First-principles data

[LDA] Cl2HfS2 (P-1, #2): calculated VBM–CBM gap = 1.53 eV
[rev-vdW-DF2] Cl2FrK (R-3m, #166): calculated VBM–CBM gap = 4.32 eV
[DSH] Mg4SeTe3 (R3m, #160): calculated VBM–CBM gap = 3.54 eV
[HSE06] AlF6Y (Fm-3m, #225), using the YGaF6 cell parameters: calculated VBM–CBM gap = 9.30 eV
[CAM-B3LYP+SOC] TiGeP2O (Cc): calculated VBM–CBM gap = 4.09 eV
[HSE06+D3] methane (CH4) (I-43m, #217), pressure: 0.5 GPa: calculated VBM–CBM gap = 9.59 eV
[HSE06] CsRbCd2P2 (P4mm), +1.6% biaxial strain in the (001) plane, other dimensions held: calculated VBM–CBM gap = 1.13 eV
[HISS] PbZn4Te5 (Imm2): calculated VBM–CBM gap = 1.73 eV